Calculated properties

| compound | symmetry | functional | remark | result |
|---|---|---|---|---|
| Sc6InGa | P4/mmm, No. 123 | rMS-RPBEl | doubtful: the average over energy may be far from the value at the Fermi level itself, and can even change the other way | electronic density of states near the Fermi level (within about 0.4 eV) 1.365 states/eV per atom |
| BaCaZnP2 | Cmc2_1, No. 36 | HSE06 | - | mean atomic volume 25.0 Å^3/atom |